First-principles data

formula	symmetry	method	result
RbLi2SbI6	#148	HSE06 hybrid DFT	computed minimum direct energy gap 3.36 eV; computed E_g (with SOC) 2.95 eV; computed lowest direct energy gap with spin–orbit effects 3.05 eV
CuScF5	#15	r2SCAN+U	computed minimum direct energy gap 3.32 eV
RaPb3O4	#190	HSE06 hybrid DFT	computed minimum direct energy gap 2.90 eV; computed E_g (with SOC) 2.82 eV; computed lowest direct energy gap with spin–orbit effects 2.82 eV
Li2CaNpS4	I-4m2	HSE06 hybrid DFT	computed minimum direct energy gap 2.35 eV
Y2ZnO4	#12	HSE06 hybrid DFT	computed minimum direct energy gap 4.63 eV; computed E_g (with SOC) 4.62 eV
Ba2GeSi3O10	#4	HSE06 hybrid DFT	computed minimum direct energy gap 6.20 eV; computed E_g (with SOC) 6.10 eV
C10H10N4O3	#5	HSE06 hybrid DFT	computed minimum direct energy gap 3.55 eV; computed E_g (with SOC) 3.43 eV
C12H14Br2SiZr	C2/c	HSE06 hybrid DFT	computed minimum direct energy gap 3.52 eV; computed E_g (with SOC) 3.52 eV